crystal	space group	case	method	density of states within about 0.4 eV of the Fermi level [states/eV per atom]
Sr2CaAu2	P4/mbm, #127	neutral Sr-on-Ca antisite defect (Sr_Ca), 40-atom cell	HSE06	0.495
Zr2Ta3WC6	P-3m1, #164	neutral O interstitial (O_i), 36-atom cell	BEEF-vdW	0.311